At the r2SCAN+SOC level, MoH [P6_3/mmc] shows a DOS within ~0.4 eV of E_F of 0.451 states/eV per atom.
According to DFT-HSE06, Heusler MnRh2Ge [Fm-3m] has a magnetic moment per atom of 1.27 Bohr magnetons per atom. Experiment gives it a saturation moment per atom of 1.07 μB (L2_1).
According to DFT-r2SCAN, Sr2SnO4 [Cmce] (at 5 GPa) has a lowest optical phonon frequency at Γ (imaginary shown as negative) of 41.06 cm-1.
At the DFT-PBEsol level, MgZrIrGa [F-43m] shows a computed electronic band gap of 1.01 eV.
At the B1WC level, W2S3Te [P3m1] (+2% uniaxial strain along [11-20], other dimensions held) shows a computed electronic band gap of 0.91 eV.
According to DFT-r2SCAN, CsRb2TlCl4 [P2/m] has a computed direct gap E_g,dir of 4.608 eV.
According to DFT-r2SCAN, TaIr2Cu [I4/mmm] (-1.6% (001) biaxial strain) has a DOS within ~0.2 eV of E_F of 0.511 states/eV per atom, a mean magnitude of the group velocity on the Fermi surface of 5.670 10⁵ m/s, a total energy per atom referenced to zero strain of 5.460 meV per atom and a direction-averaged in-plane stress σ_ip (positive for tension) of -3.855 GPa.
According to DFT-HSE06, AgAu4Sn [F-43m] has a DOS within ~0.4 eV of E_F of 0.406 states/eV per atom and a maximum phonon frequency at Γ (simulation cell) of 214.2 cm-1.